ZrCuGeAs [P4/nmm, No. 129] / DFT-r2SCAN / density: 7.54 g/cm³ / energy above competing phases: 2 meV/atom / cohesive energy: 4.75 eV/atom / states at Fermi level: 0.14 per eV per atom
La2SbN [P4/nmm] / r2SCAN+rVV10 / density: 6.40 g/cm³ / energy above competing phases: -39 meV/atom / cohesive energy: 5.62 eV/atom / states at Fermi level: 0.05 per eV per atom
Sm2Zr2O7 [Fd-3m] / r2SCAN, of the electrons alone, at long wavelengths / refractive index: 2.104 / birefringence: 0.000
NbHTe2 [R3m, No. 160] / DFT-HSE06 / calculated least direct gap: 2.06 eV / calculated band gap with spin-orbit coupling: 1.45 eV
SrSb2SeF [C2/m, No. 12] / r2SCAN+rVV10 / volume: 25.3 Å³/atom
LiTlMg2Te3 [P3m1, No. 156] / HSE06 with spin-orbit coupling / band gap with spin-orbit coupling in HSE06: 1.83 eV / spin splitting at the valence edge in HSE06: 7 meV / Rashba coefficient of the valence edge in HSE06: 0.17 eV Å / share of the valence edge's spins on one axis in HSE06: 50 % / overall share of the valence edge's spins on one axis in HSE06: 50 % / spin splitting at the conduction edge in HSE06: 439 meV
ZrSiSb [Pnma, No. 62] / DFT-r2SCAN / width of the hyperbolic range of photon energy: 0.00 eV / chroma C*: 5 / lightness L*: 73 / redness a*: -2 / yellowness b*: -5 / least plasma energy over polarisations: 2.04 eV
Na2HfSb2 [P-3m1, No. 164] / DFT-r2SCAN / formation energy: -0.48 eV/atom